First-principles data

Formula; Space group; System; Functional; Result
Ca₄Zn; I4/m; -; DFT-PBEsol; bulk modulus 22 GPa
Ba₂SrO₃; Cmcm; at 4.5 GPa; DFT-r2SCAN; volume 18.3 Å³ per atom
W₂RhCo; I4/mmm; -; DFT-HSE06; volume 13.6 Å³ per atom
Hf₃N; P6₃22; -; HSEsol; bulk modulus 172 GPa